First-principles data

rev-vdW-DF2 predicts that CC(C)CHCHCC(a) → CCHCHC(C)C(a) + C(a) on the ruthenium (10-15) surface (remark: not checked against measurements) has a reaction energy with each species adsorbed separately of 0.30 eV.
RPBE//rev-vdW-DF2 gives the reaction MoH2Cp2* → MoHCp2* + H* on Mo(111) (remark: this method puts whole depositions too far uphill) a reaction energy with each species adsorbed separately of -1.60 eV.
ωB97M-V//r2SCAN+rVV10 gives the reaction SiHSiH3(g) + H* → SiH2(SiH3)* (insertion in a surface bond) at a surface Si atom on H-passivated Si(110) (lateral cell area of 1.25 nm²) (remark: not checked against measurements; a structure isn't fully relaxed) a product energy referenced to the separated reactants of -2.69 eV.
r2SCAN+rVV10 gives the reaction Hf(NMe2)4 → HfC8H24N4(H)* (in which the surface's O-H bond parts, with what it took from the surface in brackets; Hf(NMe2)4 = tetrakis(dimethylamido)hafnium) at a full inhibitor layer of methanesulfonic acid (bound by MeSO3H + OH* → CH3SO3* + H2O; 4.2 per nm²) on a-HfO<sub>2</sub> with a surface OH coverage of 6.7 per nm² (slab cell with a surface area of 1.19 nm²) (remark: not checked against measurements; a product has no bond to the surface, and might desorb; one patch of a glass that a learned potential made; other bonds change too) a reaction energy before product desorption, relative to the separated reactants of -0.61 eV.
optB88-vdW//r2SCAN+rVV10 predicts that the reaction O-H* + B2H6 → O-BH2* + BH3* + H2 (with further changes of bonds) on a-SiO<sub>2</sub> with a surface OH coverage of 4.1 per nm² (slab cell with a surface area of 1.45 nm²) (remark: not checked against measurements; one patch of a glass that a learned potential made; other bonds change too; the slab has a lower form) has a reaction energy before product desorption, relative to the separated reactants of -0.29 eV, a ΔE<sub>r</sub> for non-interacting reactants going to non-interacting products of -0.16 eV and a gaseous product desorption energy of 0.13 eV.
r2SCAN+rVV10//rev-vdW-DF2 predicts that the surface reaction NH(ads) + O(ads) → OH(ads) + N(ads) on Si-terminated IrSi(011) (b < a < c setting) (remark: not checked against measurements) has a reaction energy with each species adsorbed separately of -0.27 eV.
rev-vdW-DF2 predicts that the surface reaction Rh(acac)2(ads) + H(ads) → Rh(acac)(ads) + Hacac(ads) on Rh(211) (Hacac: acetylacetone (enol), acac: acetylacetonate) (remark: this method puts whole depositions too far uphill) has a reaction energy with each species adsorbed separately of -0.17 eV.
r2SCAN+rVV10 predicts that the reaction [C2H5O]* + MoO2Cl2 → Cl* + [C2H5O]MoO2Cl at a full inhibitor layer of ethanol (bound by EtOH + OH* → C2H5O* + H2O; 4.1 per nm²), less one molecule per cell, on a-TiO<sub>2</sub> with a surface OH coverage of 4.1 per nm² (slab cell with a surface area of 1.46 nm²) (remark: not checked against measurements; in the adsorbed product the ligand only bridges to the surface; one patch of a glass that a learned potential made) has a reaction energy before product desorption, relative to the separated reactants of -1.47 eV.
r2SCAN+rVV10//rev-vdW-DF2 gives *SiCl<sub>2</sub>F<sub>2</sub> → *SiCl<sub>2</sub>F + *F on C54-TiSi<sub>2</sub>(111) (Si-terminated) (remark: not checked against measurements) a reaction energy with each species adsorbed separately of -0.12 eV.
optB88-vdW//rev-vdW-DF2 predicts that CHCHCHCHCCHO* + O* → CCHCHCHCCHO* + OH* on Ir(211) (remark: not checked against measurements) has a reaction energy with each species adsorbed separately of 0.47 eV.
r2SCAN+rVV10//rev-vdW-DF2 gives the splitting of CHCHCHCCH* into CHCHCH* and CHC* on the RuAl(100) surface with aluminum as the outermost layer (remark: not checked against measurements) a reaction energy with each species adsorbed separately of 0.75 eV.
RPBE//rev-vdW-DF2 gives CHCHCHCHC* dissociation to CCHCHCHC* + H* on the (110) face of the γ phase of TiAl, Al-terminated (remark: not checked against measurements) a reaction energy with each species adsorbed separately of -0.41 eV.